Calculated properties

1. (3-aminopropyl)triethoxysilane adsorbed on amorphous SiO2 with 4.1 F per nm², molecular adsorbate, areal density 0.69 nm⁻²: r2SCAN+rVV10 (remark: one small patch, and a learned potential made the glass; the surface is metastable, as it has a lower form) distortion energy of the surface on adsorption 1.53 eV, adsorbate deformation energy 0.25 eV, interaction energy of the deformed adsorbate and surface -3.07 eV, ΔE$_{c}$,nl on adsorption (nonlocal dispersion term) -0.73 eV
2. aniline adsorbed on aminated monoclinic HfO2(001), with 3.8 bridging NH2 and 3.8 bridging OH per nm², molecular adsorbate, areal density 0.95 nm⁻²: r2SCAN+rVV10 (remark: the surface is metastable, as it has a lower form) distortion energy of the surface on adsorption 0.22 eV, adsorbate deformation energy 0.05 eV, interaction energy of the deformed adsorbate and surface -1.28 eV, ΔE$_{c}$,nl on adsorption (nonlocal dispersion term) -0.43 eV
3. Si(nPr)(OMe)3 adsorbed on Si(100)-(2×1), with one OH and one H on each dimer, and every OH on the same side of the row, molecular adsorbate, areal density 0.42 nm⁻²: r2SCAN+rVV10 distortion energy of the surface on adsorption 0.23 eV, adsorbate deformation energy 0.06 eV, interaction energy of the deformed adsorbate and surface -1.14 eV, ΔE$_{c}$,nl on adsorption (nonlocal dispersion term) -0.41 eV
4. SiMe3(NHSiMe3) adsorbed on bare Cu(111), molecular adsorbate, areal density 0.67 nm⁻²: r2SCAN+rVV10 distortion energy of the surface on adsorption 0.00 eV, adsorbate deformation energy 0.05 eV, interaction energy of the deformed adsorbate and surface -0.83 eV, ΔE$_{c}$,nl on adsorption (nonlocal dispersion term) -0.58 eV
5. Ni(PF$_{3}$)$_{4}$-adsorbed hydroxylated α-Al$_{2}$O$_{3}$ (0001) surface, 15.3 bridging OH groups/nm², molecular adsorbate, areal density 0.73 nm⁻²: r2SCAN+rVV10 distortion energy of the surface on adsorption 0.03 eV, adsorbate deformation energy 0.03 eV, interaction energy of the deformed adsorbate and surface -0.81 eV, ΔE$_{c}$,nl on adsorption (nonlocal dispersion term) -0.50 eV